First-principles data

Formula; Space group; Method; Result
Mg3RhAu2; P4/mmm; r2SCAN; "Rh 4d PDOS at EF (states/eV/Rh atom) 0.38; Au 5d PDOS at EF (states/eV/Au atom) 0.053"
YbCrTeO₆; P3̄1c; r²SCAN+U; VB1–VB2 splitting in the spin channel of the VBM 0.00 eV
CaRh₄P₃; P4/mmm; r2SCAN; "zz component of the Ca electric-field-gradient tensor in its principal axis system -1.13 ×10²¹ V/m²; asymmetry parameter η of the Ca EFG tensor 0.00; magnitude of the Ca quadrupole coupling constant 1.12 MHz; highest nuclear quadrupole resonance frequency of calcium 0.239 MHz; zz component of the Rh electric-field-gradient tensor in its principal axis system 1.07 ×10²¹ V/m²; asymmetry parameter η of the Rh EFG tensor 0.36"
vivianite-type Mg₃(PO₄)₂·8H₂O; -; r²SCAN+rVV10; elastic constant C46 -0.3 GPa
AsTe; I4/mmm; r²SCAN+rVV10; "As 4s PDOS at EF (states/eV/As atom) 0.022; As 4p PDOS at EF (states/eV/As atom) 0.24; Te 5s PDOS at EF (states/eV/Te atom) 0.023; Te 5p PDOS at EF (states/eV/Te atom) 0.32"
C15H10ClFO2S; P-1; r²SCAN+rVV10; "S 3p orbital occupancy per atom 2.8; normalized first moment of the occupied S 3p projected density of states about the VBM -5.33 eV; Cl 3p orbital occupancy per atom 5.0; normalized first moment of the occupied Cl 3p projected density of states about the VBM -3.48 eV; F 2p orbital occupancy per atom 5.3; normalized first moment of the occupied F 2p projected density of states about the VBM -6.13 eV"
Hf₅ZrN₃; C2/m; r2SCAN; "ħω_p 3.96 eV; √⟨v_F²⟩ 4.84 ×10⁵ m/s; figure of merit ρ0λ 15.6 ×10⁻¹⁶ Ω m²; minimum plasma frequency 3.06 eV; largest principal plasma frequency 5.28 eV; resistivity × MFP along the best axis 8.98 ×10⁻¹⁶ Ω m²"
LaAgAu; Pmma; r2SCAN; "modulus of rigidity (G) 16.6 GPa; E 46.0 GPa; Poisson's ratio σ 0.39; theoretical density 9.99 g/cm^3; bulk modulus B 62.7 GPa; A^U 0.88"
U₆Fe₁₆Si₇C; Fm3̄m; r2SCAN; heat of formation -0.23 eV atom⁻¹
Y₂Ta₄Zn₃C₃; C2/c; r2SCAN; "NN Ta–C separation 2.14 Å; NN Y–C separation 2.49 Å; dNN(Zn–Zn) 2.79 Å"
Nb₃TeCl₇; P3̄m1; r²SCAN+rVV10; "elastic constant C11 103 GPa; elastic constant C12 29.1 GPa; elastic constant C13 8.0 GPa; elastic constant C33 31.8 GPa; elastic constant C44 6.3 GPa; elastic constant C14 0.7 GPa"
Rb₄SrCl₆; R3̄c; HSE06; computed band gap 6.40 eV